First-principles data

Calculations on the neutral Lu_Ga defect in AuCu3-type LuGa₃ (32-atom host supercell) with DFT-PBEsol yield an electronic DOS in a window of about ±0.4 eV centered on the Fermi energy of 0.362 states/eV per atom.
Calculations on the O_N defect in C1 N1 Zr2 [Pmmm, no. 47] (biaxial ε_∥ = +3% in (100) ({110} in cubic indices), 1/8 substitution) with DFT-PBEsol yield an electronic DOS in a window of about ±0.4 eV centered on the Fermi energy of 0.271 states/eV per atom.
With DFT-PBE, we obtain for Zn substituting for Fe in Fe2Co3 [I4/mmm] (25% Zn) an electronic DOS in a window of about ±0.4 eV centered on the Fermi energy of 0.788 states/eV per atom, an electron spin polarization in an energy window around E_F of -57.42 %, a net spin magnetisation per cell of 17.82 μ_B and a largest local magnetic moment (spin contribution) of 2.726 μ_B.
With DFT-r2SCAN, we obtain for Pd substituting for Cu in Be8Cu2MgCd [P-4m2] (1 in 8) (remark: doubtful) an electronic DOS in a window of about ±0.4 eV centered on the Fermi energy of 0.143 states/eV per atom.
With DFT-PBE, we obtain for the Au_Ni defect (site 7 of 8) in ordered Ni₂Ge₀.₂₅Si₀.₇₅ [Pm, no. 6] (12.5% Au doping) an electronic DOS in a window of about ±0.4 eV centered on the Fermi energy of 0.448 states/eV per atom.
With DFT (LDA), we obtain for Si4Ge3C [P-43m] an electronic DOS in a window of about ±0.4 eV centered on the Fermi energy of 0.080 states/eV per atom and a formation energy referenced to the F4̄3m phases of SiC and SiGe of 265.3 meV atom⁻¹.
With LAK, we obtain for B1 Rh3 Y1 [R3̄m, no. 166] an electronic DOS in a window of about ±0.4 eV centered on the Fermi energy of 0.504 states/eV per atom.
With DFT-PBE, we obtain for Ti4GaC2Bi [P-6m2] an electronic DOS in a window of about ±0.4 eV centered on the Fermi energy of 0.563 states/eV per atom.